Computed values

r2SCAN run on Zr2Nb2Rh (I4/mmm) finished: dimensionless electron–phonon coupling (EPC) strength λ = 0.70, proportion of the total e-ph coupling strength λ carried by the three lowest-lying branches = 24 %, superconducting transition temperature = 4.5 K, superconducting critical temperature T_c (anisotropic calculation) = 5.1 K, superconducting transition temperature from the McMillan formula = 4.8 K, critical temperature T_c estimated with the Allen–Dynes equation = 5.0 K
r²SCAN with spin–orbit coupling run on CaHK3O8P2 (C2/m), mobile holes (h⁺) finished: Seebeck coefficient at 900 K and a carrier concentration of 1e+18 cm⁻³ = 843 μV/K, Seebeck coefficient at 900 K and a carrier concentration of 1e+19 cm⁻³ = 645 μV/K, Seebeck coefficient at 900 K and a carrier concentration of 1e+20 cm⁻³ = 447 μV/K, Seebeck coefficient at 900 K and a carrier concentration of 1e+21 cm⁻³ = 254 μV/K